C6H15N3O7 [P21], at 3 GPa / PET-OMat-S+D3(BJ) (machine-learned potential) / frequency of the lowest Γ-point optical mode (negative values denote imaginary frequencies): -44.60 cm^-1
C5H4N2O2 [P21/m, No. 11], P = 1 GPa / HSE06+D3(BJ) / frequency of the lowest Γ-point optical mode (negative values denote imaginary frequencies): 44.24 cm^-1
Hf4Si2CO [P-3m1, No. 164] / DFT (PBEsol) / frequency of the lowest Γ-point optical mode (negative values denote imaginary frequencies): 64.19 cm^-1
cesium rubidium mercury antimonide (Cs2Rb2HgSb2) [R-3m, No. 166] / DFT (r2SCAN) / frequency of the lowest Γ-point optical mode (negative values denote imaginary frequencies): 19.22 cm^-1
strontium osmium fluoride (SrOsF6) [R-3m, No. 166] / DFT (r2SCAN) / frequency of the lowest Γ-point optical mode (negative values denote imaginary frequencies): -708.6 cm^-1
Sc2YS [R-3m] / DFT (PBEsol) / frequency of the lowest Γ-point optical mode (negative values denote imaginary frequencies): 73.69 cm^-1
calcium gold phosphide (Ca2AuP) [R3m, No. 160] / DFT (PBEsol) / frequency of the lowest Γ-point optical mode (negative values denote imaginary frequencies): 76.80 cm^-1
magnesium beryllium cadmium telluride (MgBeCd2Te4) [P3m1, No. 156] / DFT (r2SCAN) / frequency of the lowest Γ-point optical mode (negative values denote imaginary frequencies): 23.74 cm^-1